Simulation summary

We ran r2SCAN meta-GGA on a (10$\bar{1}$0)-oriented hexagonal intermetallic ScAu$_{5}$ surface (space group P$\bar{6}$2m, hexagonal) (17.3 Å slab) and found that its mean NN distance is 2.820 Å, its slab thickness between the outermost nuclei is 15.88 Å and its shortest nearest-neighbor distance is 2.665 Å.
We ran HSE06 hybrid DFT on a magnesium-on-lithium substitution ($\mathrm{Mg_{Li}}$) in tetragonal Li$_{2}$VGeO$_{5}$ (space group P4/nmm, tetragonal) (12.5% Mg-doped) (remark: doubtful) and found that its calculated largest E$_{g}$ near the Fermi energy is 1.970 eV.
When a neutral aluminum monovacancy (VAl) (site 2 of 3) in orthorhombic intermetallic Ni$_{6}$GaAl$_{5}$ (space group Cmmm, orthorhombic) (36-atom cell, μ$_{i}$ = μ$_{i}$(pure element)) is calculated with r2SCAN meta-GGA, the formation energy E$_{f}$ is 2.58 eV.
We ran HSE06 hybrid DFT on a lithium-on-chromium substitution (LiCr) (12-fold site) in cubic chromium carbide (Cr$_{23}$C$_{6}$) (space group Fm$\bar{3}$m, cubic) (site fraction 1/23) and found that its substitutional energy is -1.84 eV.
We ran r2SCAN+rVV10 on the (110) surface plane of tetragonal manganese nickel nitride (MnNiN$_{2}$) (space group I$\bar{4}$2d, tetragonal) (6.0 Å slab) and found that its E$_{surf}$ is 1.76 J/m².
When a sheet of monoclinic WMo$_{2}$S$_{3}$Te$_{3}$ (space group Cm, monoclinic) (1 monolayer) is calculated with r2SCAN+D3(BJ) (remark: doubtful), the valence band maximum below the vacuum level is 5.99 eV.
We ran vdW-DF2 on an aluminum-on-zinc substitution (AlZn) (site 4 of 5) in orthorhombic intermetallic Sr$_{2}$PtZn$_{7}$ (space group C222, orthorhombic) (site fraction 1/21) (remark: doubtful: it includes the strain energy of another functional's geometry) and found that its substitutional energy is 0.06 eV.
We ran DFT (PBEsol) on Mg2B (space group P-3m1) and found that its elastic stiffness coefficient c$_{33}$ is 102.3 GPa, its elastic stiffness coefficient c$_{44}$ is 22.31 GPa, its Hill-averaged Poisson ratio is 0.234, its longitudinal acoustic velocity (polycrystalline average) is 7.691 km s⁻¹, its aggregate shear-wave velocity V$_{S}$ is 4.535 km s⁻¹ and its Debye temperature from elastic constants is 597.0 K.
When ZrIn2Al (space group I4/mmm) is calculated with DFT (PBEsol), the Debye temperature from elastic constants is 365.5 K.
We ran r2SCAN meta-GGA on a neutral Si vacancy (site 1 of 3) in SnGe12Si3 (space group Pm) (32-atom cell) and found that its calculated gap between the highest occupied and lowest unoccupied levels is 0.000 eV.
We ran HSE06 hybrid DFT on the (010) surface plane of monoclinic silver zinc gallium selenide (AgZnGaSe$_{3}$) (space group Cm, monoclinic) (4.0 Å slab) and found that its valence band maximum below the vacuum level is 6.16 eV.
When orthorhombic Cd$_{2}$ZnS$_{2}$Te (space group Imm2, orthorhombic) is calculated with MACE-MPA-0 (machine-learned potential), the volume is 27.3 Å3/atom.